{"formula": "MnZrF6", "sg": "R-3", "xc": "HSE06", "remark": "doubtful", "electron effective mass [mₑ]": 2.07}
{"formula": "cubic double perovskite barium zinc tungstate", "xc": "PBEsol", "electron effective mass [mₑ]": 1.44}
{"formula": "SrHSeBr", "sg": "P63mc, #186", "xc": "AM05", "electron effective mass [mₑ]": 0.41}
{"formula": "Ga2F3", "sg": "C2/m", "case": "at 8 GPa", "xc": "MS-PBEl", "electron effective mass [mₑ]": 0.56}
{"formula": "anti-La2O3-type magnesium nitride", "case": "ε_biax = -3% in the (11-20) plane", "xc": "HSE06", "electron effective mass [mₑ]": 0.22}
{"formula": "Mg2MnCdSeTe3", "sg": "Pm, #6", "xc": "HSE06", "remark": "not the ground state", "electron effective mass [mₑ]": 0.17}
{"formula": "C4H5N3O5", "sg": "P-1, #2", "case": "ε_biax = -1.2% in the (001) plane", "xc": "HSE06+D3(BJ)", "remark": "doubtful", "electron effective mass [mₑ]": 3.70}
{"formula": "PbMg4S3Se2", "sg": "I4mm", "xc": "WC", "electron effective mass [mₑ]": 0.37}
{"formula": "B2SbAs", "sg": "Cm, #8", "xc": "WC", "electron effective mass [mₑ]": 0.29}
{"formula": "Mg2InSbO6", "sg": "R3, #146", "xc": "optPBE-vdW", "electron effective mass [mₑ]": 0.31}
{"formula": "GeBrF3", "sg": "Cmc21, #36", "case": "under an applied pressure of 3 GPa", "xc": "LDA", "electron effective mass [mₑ]": 0.43}
{"formula": "Ag2HgSiSTe3", "sg": "Cm, #8", "xc": "r2SCAN", "electron effective mass [mₑ]": 0.14}
{"formula": "CsYbO2", "sg": "R-3m", "xc": "SCAN+rVV10", "electron effective mass [mₑ]": 0.44}
{"formula": "MgHgCdS3", "sg": "P3m1, #156", "xc": "PBEsol", "electron effective mass [mₑ]": 0.11}
{"formula": "Tl2GaAl2N5", "sg": "I-4m2, #119", "xc": "mBJ", "electron effective mass [mₑ]": 0.12}
{"formula": "Na2MgCl2Br2", "sg": "Cmmm, #65", "xc": "vdW-DF2", "electron effective mass [mₑ]": 0.35}
{"formula": "Bi2AlSbTe6", "sg": "Pm, #6", "xc": "TASK", "electron effective mass [mₑ]": 0.28}
{"formula": "krypton", "sg": "Fm-3m, #225", "case": "under an applied pressure of 4 GPa", "xc": "rSCAN", "electron effective mass [mₑ]": 0.38, "expt.": "Kr (solid, Fm-3m) at ambient pressure: electron mass 0.5 m_e (from Wannier series of methyl iodide impurity, impurity absorption spectra)"}
{"formula": "BNH5Br", "sg": "Cmc21", "xc": "rev-vdW-DF2", "electron effective mass [mₑ]": 1.08}
{"formula": "Ta2MoO8", "sg": "Cmm2, #35", "case": "ε_biax = +2.4% in the (100) plane", "xc": "MS2", "remark": "doubtful: the k-points may have missed a band edge, or a crossing of bands", "electron effective mass [mₑ]": 2.57}
{"formula": "carbon suboxide", "sg": "Cmce, #64", "xc": "rev-vdW-DF2", "electron effective mass [mₑ]": 1.63}
{"formula": "Li3CrO8", "sg": "I-42m", "xc": "r2SCAN", "electron effective mass [mₑ]": 7.08}
{"formula": "Sn2Pb2SSe3", "sg": "P3m1, #156", "case": "under an applied pressure of 4.5 GPa", "xc": "r2SCAN", "remark": "doubtful", "electron effective mass [mₑ]": 0.19}
{"formula": "C2H9N4O4P", "sg": "Cc, #9", "xc": "HSE06+D3", "remark": "doubtful", "electron effective mass [mₑ]": 2.98}
{"formula": "AgCdPS4", "sg": "I-4", "xc": "PBEsol", "electron effective mass [mₑ]": 0.27}
{"formula": "orpiment (arsenic(III) sulfide)", "case": "ε_biax = -2% in the (010) plane", "xc": "rev-vdW-DF2", "electron effective mass [mₑ]": 1.35}
{"formula": "tin disulfide", "case": "two-dimensional structure", "xc": "LDA", "electron effective mass [mₑ]": 0.36}
{"formula": "Mg2BeCd2HgSe6", "sg": "Pm", "xc": "r2SCAN", "electron effective mass [mₑ]": 0.15}
{"formula": "CsAuBr2", "sg": "P4/nmm, #129", "xc": "PBEsol+D3(BJ)", "electron effective mass [mₑ]": 0.19}
{"formula": "C3Br5AuClN", "sg": "P21/m, #11", "xc": "HSE06+D3", "remark": "doubtful: the cell's symmetry or starting geometry may have kept it from a lower structure", "electron effective mass [mₑ]": 1.49}
{"formula": "Sr2NiPdS4", "sg": "C2/m, #12", "xc": "r2SCAN", "remark": "doubtful: the gap is so narrow that the bands may be inverted", "electron effective mass [mₑ]": 0.70}
{"formula": "Sc2LiAgSe4", "sg": "Ima2, #46", "xc": "HSE06", "electron effective mass [mₑ]": 0.64}